First-principles data

crystal; system; theory; remark; indium-115 quadrupolar coupling C_Q [MHz]
a-InGaZnO4 (cooling rate 3 K/ps); In atom (bonded to 6 O at 2.10 to 2.51 Å), pristine, quenched model 3; HSE06 on r2SCAN geometries; "such values missed their lab check, which had only other elements; a learned potential made the glass"; -273